Compound  Functional  Remark  Sample-to-sample standard deviation of the long-range migration barrier out of the deepest site, charge state +1 [eV]
a-In-Zn-O (In:Zn = 1:5) containing an H_i defect  HSE06 (relaxed in HSE06)  a learned potential made the glass; the activation energy is too high, to judge by measurements  0.11